First-principles data

Si-I, substitutional gold next to substitutional nitrogen, charge -1, spin 1/2, about Cs symmetry, nucleus: Si with 4 Si at 2.36 Å, 5.87 Å from the atom with the most spin, mean of 2 alike
functional: HSE06 hybrid DFT
atomic spin population (Voronoi partitioning): 0.014 electrons
s-orbital spin population in the atom's PAW sphere: 0.001 electrons
atomic p spin population ρ<sub>p</sub> (PAW sphere): 0.005 electrons